{"formula": "Ca3AsCl3", "sg": "Pm-3m, no. 221", "case": "oxygen dopant on a chlorine site (O_Cl), 1 out of 12", "xc": "MACE-MPA-0 (machine-learned potential)", "energy of substitution [eV]": -0.26}
{"formula": "HfSiO4", "sg": "F-43m", "case": "(110) surface, 11.7 Å film", "xc": "DFT-r2SCAN", "IP [eV]": 5.63}
{"formula": "Ge2STe", "sg": "Cm", "case": "I substituting for S, under -2% of biaxial strain in the (100) plane ({0001} on the underlying hexagonal axes), 8.33% I", "xc": "DFT-PBEsol", "unit-cell parameter a [Å]": 7.425, "b [Å]": 3.902, "cell parameter along the c axis [Å]": 6.664, "mean dopant–neighbour distance over the 3 closest atoms [Å]": 2.937, "volumetric strain based on volume per atom [%]": 2.455}
{"formula": "2H-tungsten(IV) telluride", "case": "free-standing 2D crystal, 1 ML", "xc": "DFT-r2SCAN", "remark": "doubtful: it includes the strain energy of another functional's geometry", "heat of formation [eV/atom]": -0.06}